Computed values

Task: estimate the PBEsol result for AsCd₂I in R-3m, no. 166 (-2% biaxial strain parallel to (10-10)).
Answer: N(E) within ~0.2 eV of E_F 0.233 states/eV per atom, average Fermi velocity 6.256 10⁵ m/s, energy relative to the unstrained structure 5.337 meV per atom and average in-plane stress (tensile positive) -1.545 GPa

Task: estimate the SCAN result for α-tungsten diphosphide (-1.2% axial strain in the [001] direction).
Answer: N(E) within ~0.2 eV of E_F 0.275 states/eV per atom

Task: estimate the PBE result for N₂TiW in R-3m, no. 166 (at 1.5 GPa).
Answer: N(E) within ~0.2 eV of E_F 0.529 states/eV per atom and average Fermi velocity 6.047 10⁵ m/s

Q: What does LDA give for IrNiRuSi₆ in I4mm, no. 107 (at 4.5 GPa)?
A: The N(E) within ~0.2 eV of E_F is 0.407 states/eV per atom.

Task: estimate the PBEsol result for Al₃As₄In in P2/m, no. 10 (at 5 GPa).
Answer: N(E) within ~0.2 eV of E_F 0.264 states/eV per atom

Task: estimate the PW91 result for Se₅TaV in I4mm, no. 107 (at 4.5 GPa).
Answer: N(E) within ~0.2 eV of E_F 0.615 states/eV per atom and maximum spin magnetic moment on a single atom 0.054 μB

Task: estimate the r²SCAN result for BGeMn₂ in Pmn2₁, no. 31.
Answer: N(E) within ~0.2 eV of E_F 0.512 states/eV per atom, spin polarisation of the electronic states near the Fermi level -19.88 % and maximum spin magnetic moment on a single atom 2.557 μB

Q: What does PBEsol give for PdSi₃Ti₂V₂ in Pm, no. 6 (+2% axial strain in the [001] direction)?
A: The N(E) within ~0.2 eV of E_F is 0.733 states/eV per atom.

Q: What does PBE give for γ-TiCu in P4/nmm?
A: The N(E) within ~0.2 eV of E_F is 0.625 states/eV per atom and the average Fermi velocity is 3.757 10⁵ m/s.

Q: What does PBEsol give for Bi₂K₃Rb₃ in P-6m2, no. 187?
A: The N(E) within ~0.2 eV of E_F is 0.060 states/eV per atom.

Q: What does r2SCAN+rVV10 give for 1T-molybdenum(IV) sulfide in P-3m1, no. 164?
A: The N(E) within ~0.2 eV of E_F is 0.401 states/eV per atom and the energy relative to the R3m phase is 292.3 meV per atom.

Task: estimate the LDA result for zinc blende GeSn (+3% biaxial strain parallel to (001)).
Answer: N(E) within ~0.2 eV of E_F 0.038 states/eV per atom, energy relative to the unstrained structure 14.03 meV per atom and average in-plane stress (tensile positive) 2.567 GPa

Task: estimate the LDA result for CuSe in P4/nmm.
Answer: N(E) within ~0.2 eV of E_F 0.679 states/eV per atom and average Fermi velocity 4.525 10⁵ m/s

Q: What does PBEsol give for Au₄Li in R-3m, no. 166 (-0.5% biaxial strain parallel to (0001))?
A: The N(E) within ~0.2 eV of E_F is 0.281 states/eV per atom.

Q: What does PBEsol give for CuTh₂ in I4/mcm, no. 140 (remark: doubtful)?
A: The N(E) within ~0.2 eV of E_F is 1.112 states/eV per atom.

Task: estimate the r2SCAN+rVV10 result for CrS₂Se₂Ta in P3m1, no. 156.
Answer: N(E) within ~0.2 eV of E_F 0.478 states/eV per atom